DFT results

At the PBE level, L12 AuCu3 (space group Pm-3m, cubic) shows a density of states within about 0.2 eV of the Fermi energy of 0.314 states/eV per atom and a ⟨vF⟩ of 8.470 10⁵ m/s.